According to r²SCAN on r²SCAN+rVV10 geometries, a surface Ti atom (bonded to 7 Si, and to Cl and Al of the adsorbate; 0.1 Å above the adsorbate-free surface's top heavy atom) beside reacted AlCl3 (inserted into a surface bond) on clean C54 TiSi2(001) surface (areal coverage of 0.64 per square nanometer) (remark: the thin slab distorts; the surface is metastable, as it has a lower form; other products may be lower) has a ground-state q_Bader(Ti) of 1.27 e and a final-state partial charge on Ti from Bader analysis, including the charge of the core hole of 0.87 e.

According to harmonic transition-state theory on rev-vdW-DF2, the reaction Rh(acac)(CO)2* + H* → Rh(CO)2* + Hacac* on Si-terminated MnP-type RhSi(011) (axes b < a < c) (Hacac: acetylacetone (enol), acac: acetylacetonate) (remark: this method missed its lab check on barriers; only an estimate, as no saddle converged) has a log10 of the site-normalized forward rate constant in s⁻¹ at unit coverages, 200 °C of 6.6, a log10 of the site-normalized forward rate constant in s⁻¹ at unit coverages, 300 °C of 7.8, a log10 of the site-normalized forward rate constant in s⁻¹ at unit coverages, 400 °C of 8.7 and a log10(k_rev/s⁻¹) at 300 °C, per site at unit coverages of 5.0.

According to r²SCAN+rVV10, the band of the rock of NH2 bonded to Ga (mixed with the wag of NH2 bonded to Ga; the 3rd highest in wavenumber of 3 such; 2 modes per cell) on GaN(0001) covered by 3/4 ML NH2 + 1/4 ML NH3 at Ga atop sites (lateral cell size 1.0 nm²) (remark: the slab has an unscreened polarization field) has a proportion of the band due to the named motion of 66 %.

According to transition-state theory on r²SCAN+rVV10, the reaction [CH3O3S]* + Ru(tmm)(CO)3 → [CH3O3S]Ru(tmm)(CO)2* + CO (Ru(tmm)(CO)3 = tricarbonyl(trimethylenemethane)ruthenium) at a full inhibitor layer of methanesulfonic acid (bound by MeSO3H → CH3SO3* + ½ H2; 5.7 per nm²) on clean Ru(0001) (cell footprint 1.57 nm², gas pressure set to 10 Pa) (remark: not checked against measurements; an unconfirmed saddle; with estimated vibrations) has an Arrhenius activation energy for reaction from the adsorbed state (250 °C) of 1.52 eV, a log10 of the frequency factor for reaction of the adsorbed molecule in s⁻¹ at 250 °C of 12.5, a common logarithm of the forward reaction rate coefficient (per second, from the adsorbed state) at 250 °C of -2.2 and a log10 γ (γ = reaction probability per collision) at 250 °C of -16.9.

According to transition-state theory on optB88-vdW//r²SCAN+rVV10, the reaction MoOCl4 → MoOCl3* + Cl* at a full inhibitor layer of aniline (bound by aniline → C6H6N* + ½ H2; 2.6 per nm²), less one molecule per cell, on clean Mo(110) (cell footprint 1.54 nm², gas pressure set to 10 Pa) (remark: not checked against measurements; with estimated vibrations) has a common logarithm of the forward reaction rate coefficient (per second, from the adsorbed state) at 400 °C of 11.2.

According to PBEsol, Pd7P3 (space group R-3) (r2SCAN structure) has an average carrier speed at the Fermi level of 3.85 ×10⁵ m/s.

At the HSE06//r²SCAN+rVV10 level, the reaction O(surface) + H2S(g) → S(surface) + H2O(g) on rearranged form of bare monoclinic HfO2(001), after replacing 0.9 O per nm² by S (lateral cell area of 1.05 nm²) (remark: not checked against measurements) shows a mean differential reaction energy over the range from zero to this coverage of -0.30 eV.

At the PBEsol + Boltzmann transport with a constant mean free path level, Zr5Sn3B (space group P63/mcm, hexagonal) (geometry optimized at the r²SCAN level) (remark: not checked against measurements) shows an orbital MR (B ⊥ I, Bλ = 100 T nm, three-axis average) of 3.6 %, an orbital MR (B ⊥ I, Bλ = 1000 T nm, three-axis average) of 65 %, a longitudinal orbital magnetoresistance Δρ/ρ at Bℓ = 100 T nm, averaged over three axes of 1.6 % and a longitudinal orbital magnetoresistance Δρ/ρ at Bℓ = 1000 T nm, averaged over three axes of 20 %.

According to HSE06 on r²SCAN geometries, a Ga atom (bonded to 5 O at 1.86 to 2.01 Å) in amorphous InGaZnO4 (defect-free, quenched sample 6) (remark: such values missed their lab check; a learned potential made the glass) has a NQCC C_Q for Ga-71 of 13.4 MHz.

At the r²SCAN level, substitutional Sb solute on the Ir site at a coherent (111) twin boundary in Ir (iridium) (space group Fm-3m, cubic) (remark: not checked against measurements) shows a ΔE_seg (site adjacent to the fault plane, nearest position, negative = segregation favored) of -0.078 eV and an E_seg at the most stable site near the fault, negative for binding of -0.109 eV.

At the DD-PBE0 on r²SCAN geometries level, interstitial Mo in amorphous Si4O5N2 (+1 charge state, Fermi level at the middle of the gap, averaged over supercells using the most stable site in each) (remark: not checked against measurements; a learned potential made the glass) shows a solution energy relative to a free Mo atom of -1.83 eV.

At the RPBE//rev-vdW-DF2 level, the reaction cyclo[C(CH3)CH2CH2CH2CH]* → cyclo[C(CH3)CH2CH2CHCH]* + H* on Pt(111) shows a reaction barrier measured from the adsorbed reactant of 0.83 eV and a transition-state energy referenced to the vapour-phase reactant of 0.82 eV.

According to r²SCAN+rVV10//rev-vdW-DF2, CH3CH2CH2CH2 adsorbed on W(110) (remark: the same calculation in rev-vdW-DF2 missed its lab check) has a ΔE_form (ref. CH4(g) and H2(g)) of 1.42 eV.

At the ωB97M-V without VV10//ωB97X-D3(BJ) level, gaseous Ir(hfac) (name: (hexafluoroacetylacetonato)iridium) (remark: not checked against measurements) shows a static isotropic electronic polarizability α_iso of 17.3 Å³.

According to binary-encounter-Bethe (BEB) theory on Hartree-Fock orbitals with an ωB97M-V threshold, gaseous La(iPr-fmd)2 (name: bis(N,N'-diisopropylformamidinato)lanthanum) (remark: not checked against measurements; Hartree-Fock's electronic state may differ from DFT's) has a Maxwellian electron-impact ionization rate coefficient at T_e = 2 eV of 9.8e-15 m³/s, a Maxwellian electron-impact ionization rate coefficient at T_e = 3 eV of 2.9e-14 m³/s, a Maxwellian electron-impact ionization rate coefficient at T_e = 5 eV of 9.9e-14 m³/s and a Maxwellian electron-impact ionization rate coefficient at T_e = 10 eV of 3.8e-13 m³/s.

At the r²SCAN with HSE06 band edges level, boron replacing silicon in 3C-carborundum (each chemical potential set to the energy per atom of the pure element) (remark: not checked against measurements) shows a midgap formation energy of 2.35 eV and a stable charge state q at midgap E_F of -1 e.

At the rev-vdW-DF2 level, SiH3SiH2(ads) → SiH3(ads) + SiH2(ads) on PtSi(011) with Si termination, axes b < a < c shows a stretched Si–Si distance of the dissociating bond in the transition state of 2.64 Å, an absolute value of the transition-state imaginary frequency, frozen slab of 118 cm^-1, a Bader charge on the adsorbate in the transition state (net) of 0.41 e and a ΔZPE‡ (forward) of -0.04 eV.

At the HSE06-D3(BJ)//r²SCAN+rVV10 level, the reaction N2H4(g) → N2H3* + H* (dissociative adsorption; N2H3 goes to the Al rest atom and H to the Al adatom) at an adatom and the nearest rest atom (bare Al and bare Al) on clean AlN(0001)-(2×2) with Al adatoms (1.00 nm² slab cell) (remark: not checked against measurements) shows an E_ads of the unreacted molecule (negative = bound) of -2.17 eV and a reaction energy ΔE, separated reactants → product of -2.54 eV.

According to r²SCAN-D4/SMD//B3LYP-D4, the aqueous cleavage of the Ga-N bond of [Ga(OH)3-NH2]⁻ (a cluster model of GaN in an alkali) by F⁻ (3 extra explicit H2O, [etchant] = 1 M, incoming ligand coordinates to the metal first) (remark: this method missed its lab check; the change with temperature is unreliable; continuum solvation is poor at so high a charge; the metal has fewer neighbors than in many solids, so may react far more easily than its film; the metal may hold too few waters; ωB97M-V's barriers on metals are below measured ones) has a log10 of the per-bond transition state theory rate in s⁻¹ at 80 °C in 1 M etchant of 6.1.

At the ωB97M-V//ωB97X-D3(BJ) level, anion fragmentation (SiH(CF3)⁻ → SiH + CF3⁻, gas phase) (remark: not checked against measurements) shows a ΔE_diss(0 K) of 2.95 eV.

At the rev-vdW-DF2//r²SCAN+rVV10 level, the reaction WF6 → WF6* (between the inhibitors) at a full inhibitor layer of butanethiol (bound by BuSH → C4H9S* + ½ H2; 5.6 per nm²), less one molecule per cell, on bare TiN(100) (1.78 nm² cell) (remark: not checked against measurements; the inhibitors move aside, over an unknown barrier; the reference layer relaxed to a lower form; the top may be a constrained point on the way into the layer) shows an apparent activation energy relative to the separated reactants of -0.26 eV and a reaction barrier from the adsorbed state of 0.22 eV.

According to HSE06 ΔSCF, an O atom (bonded to 2 Si at 1.64 Å with an angle of 154°; 2.6 Å from the defect's centre; 3.5 Å into the amorphous Si4O5N2 from the interface) at an O vacancy (charge 0; 4.8 Å into the amorphous Si4O5N2 from the interface) in a stack of Si(001)–Si4O5N2 interface (remark: atoms' shifts narrowly missed their lab check; one small model of the interface) has an O 1s core-level shift with respect to the mean binding energy in the interior of a-Si4O5N2 without the defect of -0.25 eV.

According to ωB97X-D3(BJ), gaseous BCl(NEt2) (name: chloro(diethylamido)boron) has a net Hirshfeld charge on the B atom of 0.06 e, a net Hirshfeld charge on the Cl atom of -0.10 e, a Hirshfeld partial charge on the diethylamino group of 0.04 e, an unpaired spin population on boron from Hirshfeld analysis of 0.76, an unpaired spin population on chlorine from Hirshfeld analysis of 0.13 and an integrated Hirshfeld spin density on the diethylamido ligand of 0.11.

At the ωB97M-V//r²SCAN+rVV10 level, the reaction Si2H6 → SiH2(SiH3)* + H* on amorphous Al2O3 with 7.2 OH per nm² (1.11 nm² cell) (remark: r2SCAN+rVV10 missed its lab check on barriers; a lower path may exist; includes a surface proton's move; one patch of a glass that a learned potential made; the saddle may be that of another motion; the slab has a lower form) shows a reaction barrier from the adsorbed state of 1.59 eV.